compound	symmetry	system	theory	remark	result
Ti3Se4	P63/m	(11-20) surface, slab: large	the study of adsorption in BEEF-vdW (on RPBE's structures)	-	spread of the adsorption energy of H over BEEF-vdW's ensemble 0.12 eV
Bi3PbPd12	Pmm2, orthorhombic	-	r²SCAN	-	density 12.78 g/cm³; energy above competing phases 12 meV/atom; cohesive energy 3.93 eV/atom; states at Fermi level 0.45 per eV per atom
GaIrFe2(331) surface	F-43m, cubic	-	r2SCAN+rVV10	-	surface energy 2.31 J/m2
CaMgGeO4	Pnma	(100) surface	r²SCAN	-	semilocal electron affinity -0.26 eV; semilocal ionisation energy 4.18 eV
Mo12VSi23	P1, triclinic	-	HSE06	-	theoretical band gap 0.00 eV
KAg15Ga16Se24S8	P1	-	HSE06	-	formation energy -0.61 eV/atom
Sr2GaTaO6	I4/m	-	r2SCAN+rVV10	-	net magnetic moment 0.00 μB/atom
Ba2HfTiO6	Fm-3m	-	r2SCAN+rVV10	-	formation energy -3.61 eV/atom
Ag3PTe4	Pmn21, orthorhombic	-	r2SCAN+rVV10	-	net magnetic moment 0.00 μB/atom
Hf3ScN2	P-3m1, trigonal	-	r²SCAN	-	formation energy -1.36 eV/atom
Sc3GaO6	Ia-3	no spin	r²SCAN	-	volume 11.4 Å³/atom
ScDy6Pr17O36	P1, triclinic	-	GW (G0W0@r2SCAN)	4f levels left out	theoretical band gap 5.75 eV
In2AsP	P-4m2	interstitial H	r2SCAN+rVV10, against HSE06's band edges	-	formation energy of interstitial H⁺ at the valence-band top 0.92 eV
Co5Fe	Cmmm, orthorhombic	-	revTPSS	-	formation energy 0.01 eV/atom
Sc10Ge3Te3	P-62m	-	r2SCAN+rVV10	-	density 5.16 g/cm³; energy above competing phases 49 meV/atom; cohesive energy 4.82 eV/atom; states at Fermi level 0.53 per eV per atom
L12 Ni3Ge	Pm-3m, cubic	-	r²SCAN	-	shear modulus 99 GPa; Young's modulus 256 GPa